Calculations on HfZr3C2Si2 in Pm with r2SCAN yield a D_calc of 7.610 g/cc, an average distance from each atom to its closest neighbor of 2.360 angstrom, a unit-cell parameter a of 5.049 angstrom, a b-axis lattice constant of 3.407 angstrom, a unit-cell parameter c of 6.752 angstrom and a lattice parameter β (conventional cell) of 90.03 °.